First-principles data

* S6 Ti2 Zr1, two-dimensional crystal: optB86b-vdW ionisation energy 6.02 eV
* Br1 Cl1 O2 Sb2, two-dimensional crystal, +4.8% uniaxial strain in its plane, at right angles to a shortest lattice vector, other dimensions held: LDA ionisation energy 7.12 eV
* InS (indium monosulfide), two-dimensional crystal, -1.6% uniaxial strain in its plane, at right angles to a shortest lattice vector: PBE ionisation energy 6.39 eV
* Hf2 S1 Se3, two-dimensional crystal: rSCAN ionisation energy 6.07 eV
* Al1 B1 Sb2, two-dimensional crystal: PBEsol ionisation energy 4.87 eV
* Cl2 P1 Sb1 Sn2, two-dimensional crystal, on the lattice of Sn2AsPCl2: r2SCAN+SOC (remark: doubtful) ionisation energy 4.91 eV
* WTe<sub>2</sub> (tungsten telluride), two-dimensional crystal, -1.5% uniaxial strain along a shortest lattice vector: PBEsol ionisation energy 4.73 eV
* Bi1 Sb1 Te3, two-dimensional crystal: HSE06@PBE ionisation energy 5.27 eV
* Mo1 Se4 W1, two-dimensional crystal: PBEsol ionisation energy 5.25 eV
* Bi2 In1 Sb1 Te6, two-dimensional crystal, +0.5% biaxial strain in its plane: rSCAN (remark: doubtful) ionisation energy 5.40 eV
* GeSb2Te4, sheet: LDA (remark: doubtful) ionisation energy 4.77 eV
* F1 I1 Pb1, two-dimensional crystal: r2SCAN ionisation energy 6.88 eV